Calculations on rhombohedral EuSrS2 [#166] with r²SCAN yield a cell volume per atom of 26.6 Å³ per atom.

With r²SCAN, we obtain for monoclinic CaLi2B2O5 [#11] a density ρ of 2.34 g/cm^3 and a cohesive energy per atom of 5.86 eV per atom.

Calculations on monoclinic Y2NaRbO4 [#10] with r²SCAN yield a density ρ of 4.58 g/cm^3, an energy relative to the most stable decomposition products of 62 meV atom⁻¹ and a cohesive energy per atom of 5.62 eV per atom.

With PBE, we obtain for tetragonal NbTaTi [#107] a cell volume per atom of 17.8 Å³ per atom.

Calculations on cubic RhRb2Cs [#225] with HSE06 yield a calculated band-gap energy of 0.67 eV.

With r2SCAN+rVV10, we obtain for monoclinic CuKBr3 [#14] a calculated band-gap energy of 0.87 eV.

With PBE, we obtain for monoclinic V2MnO6 [#12] a heat of formation of -2.18 eV per atom. As measured, it has a formation enthalpy of -477.9 kcal/mol (298 K, calorimetry).

Calculations on Ba4CoO5 [P4mm] with r2SCAN+U yield a heat of formation of -2.50 eV per atom.

With r2SCAN+U+rVV10, we obtain for MoO(PO4) [P4/n] (remark: the magnetic order is undecided) a maximum magnetic moment on an individual atom of 0.43 μB, a μ_0M_s of 0.15 T and an energy change from FM to the most stable non-FM ordering of 0.0 meV per magnetic atom.

Calculations on trigonal Ca9Si3Sb2 [#164] with r²SCAN yield a density ρ of 2.56 g/cm^3, an energy relative to the most stable decomposition products of 30 meV atom⁻¹ and a cohesive energy per atom of 3.48 eV per atom.

Calculations on K2CaNiF6 [Fm-3m] with HSE06 yield a calculated band-gap energy of 6.73 eV.

With HSE06, we obtain for tetragonal Mn4NaHO4 [#82] a calculated band-gap energy of 2.84 eV.